MACE-MPA-0 (machine-learned potential) run on CoAg2Cu3 [P3m1] finished: lowest ω_opt(Γ) (< 0 if imaginary) = 41.00 cm^-1
r2SCAN+D3(BJ) run on triclinic C14H12F12I2N2 [No. 2], under an applied pressure of 6 GPa finished: lowest ω_opt(Γ) (< 0 if imaginary) = 44.12 cm^-1
HSE06+D3(BJ) run on C10H6Tl2F4N4 [C2/m], at 4 GPa finished: lowest ω_opt(Γ) (< 0 if imaginary) = 22.12 cm^-1
MACE-MPA-0 (machine-learned potential) run on monoclinic CrZn6Ga6 [No. 12] finished: lowest ω_opt(Γ) (< 0 if imaginary) = 35.11 cm^-1
r²SCAN run on trigonal AgInS2 [No. 156], keeping the AgInSe2 lattice finished: lowest ω_opt(Γ) (< 0 if imaginary) = 41.10 cm^-1
r²SCAN run on orthorhombic Y2FeNiGe4 [No. 38] finished: lowest ω_opt(Γ) (< 0 if imaginary) = 43.77 cm^-1
MACE-MPA-0 (machine-learned potential) run on Li3AsSe4 [P-43m] finished: lowest ω_opt(Γ) (< 0 if imaginary) = 64.95 cm^-1
PET-OMat-S (machine-learned potential) run on tetragonal Ti2RuGe2 [No. 127] finished: lowest ω_opt(Γ) (< 0 if imaginary) = -27.33 cm^-1
PET-OMat-S (machine-learned potential) run on MoCu8 [I4/mmm] finished: lowest ω_opt(Γ) (< 0 if imaginary) = -65.56 cm^-1
HSE06+D3 run on PbZnTe2 [R3m], +2% biaxial strain in the (0001) plane finished: lowest ω_opt(Γ) (< 0 if imaginary) = 21.86 cm^-1
Stillinger-Weber (force field) run on rhombohedral ordered Hg0.5Zn0.5S0.25Se0.75 [No. 160] finished: lowest ω_opt(Γ) (< 0 if imaginary) = 36.69 cm^-1
SevenNet-0 (machine-learned potential) run on tetragonal VTaCoSi2 [No. 119] finished: lowest ω_opt(Γ) (< 0 if imaginary) = -157.0 cm^-1
MACE-MPA-0 (machine-learned potential) run on cubic V3IrN [No. 221] finished: lowest ω_opt(Γ) (< 0 if imaginary) = 100.2 cm^-1
GGA-PBEsol run on Sr2Cu2SnGe3 [Amm2] finished: lowest ω_opt(Γ) (< 0 if imaginary) = 58.01 cm^-1
SOGGA run on cubic ZrAg2Ga [No. 225] finished: lowest ω_opt(Γ) (< 0 if imaginary) = 117.4 cm^-1
PET-MAD-S 1.6 (machine-learned potential) run on trigonal TaTi3Bi2P2 [No. 156] finished: lowest ω_opt(Γ) (< 0 if imaginary) = 73.28 cm^-1
PET-OMat-S (machine-learned potential) run on trigonal AuNiAl2 [No. 156] finished: lowest ω_opt(Γ) (< 0 if imaginary) = 77.83 cm^-1
PET-MAD-S 1.6+D3(BJ) (machine-learned potential) run on trigonal PoBiBr [No. 156] finished: lowest ω_opt(Γ) (< 0 if imaginary) = 63.35 cm^-1
PET-OMat-S (machine-learned potential) run on tetragonal W2RuNi [No. 123] finished: lowest ω_opt(Γ) (< 0 if imaginary) = 101.7 cm^-1
SevenNet-0 (machine-learned potential) run on rhombohedral Sc4RhNi2Zn [No. 166] finished: lowest ω_opt(Γ) (< 0 if imaginary) = 55.24 cm^-1
PET-OMat-S (machine-learned potential) run on tetragonal MnCo4Al5 [No. 123] finished: lowest ω_opt(Γ) (< 0 if imaginary) = 103.0 cm^-1
MACE-MPA-0 (machine-learned potential) run on monoclinic PdAuAg2In6 [No. 3] finished: lowest ω_opt(Γ) (< 0 if imaginary) = 25.99 cm^-1
GGA-PBEsol run on TiMnFePt [F-43m] finished: lowest ω_opt(Γ) (< 0 if imaginary) = 178.9 cm^-1
SevenNet-l3i5 (machine-learned potential) run on rhombohedral RbYIn2Cl6 [No. 146] finished: lowest ω_opt(Γ) (< 0 if imaginary) = 24.86 cm^-1
GGA-PBEsol run on tetragonal MgHfO3 [No. 99] finished: lowest ω_opt(Γ) (< 0 if imaginary) = 68.63 cm^-1, average high-frequency dielectric constant = 3.917, n_avg (long-wavelength limit, mean over directions) = 1.979, ne − no = -0.011
PET-MAD-S 1.6 (machine-learned potential) run on rhombohedral RaPtCl6 [No. 166] finished: lowest ω_opt(Γ) (< 0 if imaginary) = -29.29 cm^-1
MACE-MPA-0 (machine-learned potential) run on tetragonal CoAuSn [No. 139] finished: lowest ω_opt(Γ) (< 0 if imaginary) = 57.01 cm^-1
SevenNet-0 (machine-learned potential) run on rhombohedral Cr4WC4N [No. 166] finished: lowest ω_opt(Γ) (< 0 if imaginary) = -234.8 cm^-1
MACE-MPA-0 (machine-learned potential) run on tetragonal Zn7InN2 [No. 123] finished: lowest ω_opt(Γ) (< 0 if imaginary) = 18.13 cm^-1
GGA-PBEsol run on tetragonal Sc5Ru4In [No. 123] finished: lowest ω_opt(Γ) (< 0 if imaginary) = 49.98 cm^-1
SevenNet-l3i5 (machine-learned potential) run on tetragonal Pd6IrPt [No. 123] finished: lowest ω_opt(Γ) (< 0 if imaginary) = 87.46 cm^-1
EAM (force field) run on CoAu7 [Fm-3m] (remark: not the ground state) finished: lowest ω_opt(Γ) (< 0 if imaginary) = 42.37 cm^-1